Calculated properties

Hf₃ZrC₄ (space group Pmmm, #47), in the Hf₃TaC₄ lattice by DFT-PBEsol => electronic density of states near the Fermi level (within about 0.2 eV) 0.135 states/eV per atom
RaAuOF (space group P4/nmm, #129) by hybrid DFT (HSE06) => CBM effective mass 0.47 m_0